Simulation summary

- R-3m PdCoO2(01-15) on Fm-3m NaCl(100): r2SCAN+rVV10 (remark: this method failed a lab check: work of separation) work of separation 0.550 J/m²
- rock-salt MgO(100) grown on cubic LaN(100): r2SCAN+rVV10 work of separation 0.527 J/m², shortest distance across 2.59 Å, interface dipole 0.0123 eV
- tetragonal ZrO₂(001) grown on cubic LiCl(100): r2SCAN+rVV10 work of separation 1.10 J/m², shortest distance across 1.89 Å, interface dipole 0.755 eV
- hexagonal WC(112̄0) grown on orthorhombic NiSi(001), fit 4: r2SCAN+rVV10 work of separation 4.79 J/m², shortest distance across 1.93 Å, contact potential 0.292 eV
- rock-salt CdO(100) grown on orthorhombic Ca₂SnO₄(010), fit 2: r2SCAN+rVV10 work of separation 1.84 J/m², shortest distance across 2.06 Å, interface dipole -1.49 eV
- I4/mmm Cs2HgO2(101) on R-3m RbTmO2(10-14): r2SCAN+rVV10 work of separation 0.515 J/m², shortest distance across 2.85 Å, interface dipole -0.798 eV
- cubic GaP(110) grown on cubic ZnS(110): r2SCAN+rVV10 work of separation 1.67 J/m², shortest distance across 2.32 Å, interface dipole 0.0397 eV
- cubic CdSe(110) grown on rhombohedral GeTe(112̄0): r2SCAN+rVV10 work of separation 0.669 J/m², shortest distance across 2.76 Å, interface dipole -0.0452 eV
- hexagonal ZnO(112̄0) grown on cubic Cu₃TaS₄(100): r2SCAN+rVV10 work of separation 0.801 J/m², shortest distance across 1.85 Å, interface dipole -0.0162 eV
- tetragonal SnO₂(110) grown on hexagonal GaN(101̄0): r2SCAN+rVV10 work of separation 1.39 J/m², shortest distance across 1.84 Å, interface dipole 0.977 eV
- Fm-3m SrF2(111) on R-3m Ba2NF(0001): r2SCAN+rVV10 work of separation 0.725 J/m², shortest distance across 2.39 Å, interface dipole -0.137 eV
- cubic Si(100) grown on monoclinic AlNbO₄(201̄): r2SCAN+rVV10 work of separation 1.19 J/m², shortest distance across 1.74 Å, interface dipole 1.04 eV